Computed values

With DFT-r2SCAN, we obtain for LiBa3CeMgCd4As7 [R3m] a calculated minimum direct energy gap of 0.56 eV. With r²SCAN+rVV10, we obtain for SbTe$_3$ [No. 229] a net transport spin polarization along the majority-spin direction of 0.00 %, an RMS Fermi velocity v$_F$,rms of 13.73 10⁵ m/s, a minimum directional plasma frequency of 9.39 eV, a ρλ of 8.0 10⁻¹⁶ Ω m², a ρ × λ (best axis) of 8.0 10⁻¹⁶ Ω m² and a worst-axis ρλ product of 8.0 10⁻¹⁶ Ω m². With r²SCAN+rVV10, we obtain for a (10-12) slab of Ge$_3$Te$_2$Se [No. 164] an E$_{vac}$ − E$_{VBM}$ of 4.4 eV. With DFT-r2SCAN, we obtain for Cu$_2$SiTe$_3$ [No. 9] a net magnetic moment μ of 0.0 μB per atom.